Computed values

Task: estimate the r2SCAN+rVV10 result for non-defect Ga-O bond near the interface of a-InGa₃Zn₂O₈ covered by a-HfO₂ (2.2 Å into the amorphous InGa3Zn2O8 from interface 1, total charge 0, reaction: Ga-O + NH3 → Ga-NH2 + H-O) (remark: one path at one site in one model; more than one step, with one saddle converged; not checked against measurements).
Answer: forward reaction barrier 1.02 eV

Task: estimate the scalar-relativistic r2SCAN result for the Tc + Cd system (two neutral atoms in free space) (lowest electronic state found, spin-unrestricted).
Answer: ⟨S**2⟩ at r = 2.4 Å 8.82 and ⟨S**2⟩ at r = 2.6 Å 8.82

Task: estimate the HSE06 hybrid DFT result for a Cl_N center in h-BN (P6₃/mmc) (with the pure elements as reservoirs) (remark: not checked against measurements).
Answer: defect formation enthalpy with the Fermi energy at midgap 7.61 eV, stable charge state q at midgap EF 0.00 e, formation energy (charge +2, Fermi level at VBM) 3.30 eV, formation energy (charge +1, Fermi level at VBM) 5.42 eV, formation energy (charge 0, Fermi level at VBM) 7.61 eV and formation energy (charge -2, Fermi level at VBM) 17.58 eV

Q: What does ωB97M-V//r2SCAN+rVV10 give for the etch step (*O)3Si(OH) + H2O(g) + H2O(g) → (*O)2Si(OH)2 + *OH + H2O(g) (H2O breaking the Si-O back bond, with a second H2O as the proton's relay) on amorphous SiO2 with 4.1 OH per nm² (at a site where one Si atom starts bonded to O at 1.59, O at 1.61, O at 1.64, O at 1.65 Å, 1.45 nm² cell) (remark: not checked against measurements; one patch of a glass that a learned potential made; one site of one small amorphous model; the surface is metastable, as it has a lower form)?
A: The E_ads of both molecules together before reaction (negative if bound) is -1.27 eV, the energy of reaction between the separated reactants and the separated products is -0.97 eV, the lowest reaction energy found among the sites, separated reactants to separated products is -1.23 eV and the energy of reaction from the isolated reactants to the adsorbed products, without desorption is -1.65 eV.